Q: What does r2SCAN+rVV10 give for a polar Pca2_1 Hf0.5Zr0.5O2(001) slab between the (110) faces of two molybdenum electrodes shorted together (8 cation planes thick, ordered alloy, bcc Mo strained to fit the film, abrupt single-domain model, polarization counted from cubic fluorite, with 1/2 O added for each outermost cation at its top interface, polarized away from the top interface, at the interface that the polarization points away from) (remark: not checked against measurements)?
A: The surface density of contacts between the film's Hf and the electrode's Mo is 10.1 per nm², the min. contact length (film Hf to electrode Mo) is 3.19 angstrom and the average Hf(film)–Mo(electrode) contact distance is 3.45 angstrom.